formula; space group; functional; remark; result
rhombohedral PdZn3Rb2F12; R-3m, no. 166; DFT-HSE06; -; "computed smallest valence-to-conduction band separation at the same k-point 2.69 eV; bandgap calculated with spin–orbit coupling (SOC) 2.67 eV"
hexagonal Mo2WTe6; P-6m2, no. 187; DFT-HSE06; -; "computed smallest valence-to-conduction band separation at the same k-point 1.31 eV; bandgap calculated with spin–orbit coupling (SOC) 0.91 eV; computed lowest direct energy gap with spin–orbit effects 0.95 eV"
trigonal CaRe3(OH)3S4·3H2O; P-3, no. 147; r2SCAN+rVV10; -; "computed smallest valence-to-conduction band separation at the same k-point 2.87 eV; bandgap calculated with spin–orbit coupling (SOC) 2.73 eV"
rhombohedral NbMg3Rb2F12; R-3m, no. 166; DFT-HSE06; -; computed smallest valence-to-conduction band separation at the same k-point 2.62 eV
monoclinic Zr2TeS3; C2/m, no. 12; DFT-HSE06; -; "computed smallest valence-to-conduction band separation at the same k-point 0.57 eV; bandgap calculated with spin–orbit coupling (SOC) 0.39 eV; computed lowest direct energy gap with spin–orbit effects 0.52 eV"
monoclinic RhTlBr6; C2/m, no. 12; r2SCAN+rVV10; -; "computed smallest valence-to-conduction band separation at the same k-point 1.37 eV; bandgap calculated with spin–orbit coupling (SOC) 1.19 eV"
triclinic HfCsCl14; P1, no. 1; r2SCAN+rVV10; -; "computed smallest valence-to-conduction band separation at the same k-point 0.57 eV; bandgap calculated with spin–orbit coupling (SOC) 0.55 eV"
K2CeI4Cl2; C2/m; DFT-HSE06; -; "computed smallest valence-to-conduction band separation at the same k-point 1.89 eV; bandgap calculated with spin–orbit coupling (SOC) 1.59 eV; computed lowest direct energy gap with spin–orbit effects 1.72 eV"
monoclinic Sm3NdS6; P21/m, no. 11; r2SCAN+rVV10; 4f levels left out; computed smallest valence-to-conduction band separation at the same k-point 1.28 eV
orthorhombic VCs2As2; Ibam, no. 72; r2SCAN+rVV10; -; computed smallest valence-to-conduction band separation at the same k-point 0.16 eV
monoclinic MgCa3Si2O8; C2/c, no. 15; DFT-HSE06; -; "computed smallest valence-to-conduction band separation at the same k-point 6.83 eV; bandgap calculated with spin–orbit coupling (SOC) 6.76 eV"
PrZn2PN4; I-42m; DFT-HSE06; 4f levels left out; computed smallest valence-to-conduction band separation at the same k-point 3.58 eV
triclinic C5H5ON3; P-1, no. 2; DFT-HSE06; -; "computed smallest valence-to-conduction band separation at the same k-point 3.86 eV; bandgap calculated with spin–orbit coupling (SOC) 3.71 eV"
AgMnCrCl6; P-31c; DFT-HSE06; -; computed smallest valence-to-conduction band separation at the same k-point 2.88 eV
rhombohedral Mo6BaS8; R-3, no. 148; DFT-HSE06; -; computed smallest valence-to-conduction band separation at the same k-point 0.38 eV
rhombohedral PbK2GeBr6; R3, no. 146; DFT-HSE06; -; "computed smallest valence-to-conduction band separation at the same k-point 2.38 eV; bandgap calculated with spin–orbit coupling (SOC) 1.64 eV; computed lowest direct energy gap with spin–orbit effects 1.64 eV"
cubic CoCaCs2Cl6; Fm-3m, no. 225; r2SCAN+U+rVV10; -; computed smallest valence-to-conduction band separation at the same k-point 3.49 eV
LiNdGeO4; Pbcn; DFT-HSE06; 4f levels left out; computed smallest valence-to-conduction band separation at the same k-point 6.10 eV
orthorhombic LiB6O9F; Pna21, no. 33; DFT-HSE06; -; "computed smallest valence-to-conduction band separation at the same k-point 8.36 eV; bandgap calculated with spin–orbit coupling (SOC) 8.36 eV"
monoclinic FeNiSi2O6; C2/c, no. 15; DFT-HSE06; -; computed smallest valence-to-conduction band separation at the same k-point 3.88 eV
Na2PtIr2Se6; C2/m; DFT-r2SCAN; -; "computed smallest valence-to-conduction band separation at the same k-point 1.01 eV; bandgap calculated with spin–orbit coupling (SOC) 0.84 eV"
CaLa2TiO6; P21/c; DFT-HSE06; -; "computed smallest valence-to-conduction band separation at the same k-point 5.03 eV; bandgap calculated with spin–orbit coupling (SOC) 4.98 eV"
trigonal TiFe2Ba3O9; P-3m1, no. 164; DFT-HSE06; -; computed smallest valence-to-conduction band separation at the same k-point 1.71 eV
GdPSeS3; P21/m; DFT-HSE06; -; computed smallest valence-to-conduction band separation at the same k-point 2.68 eV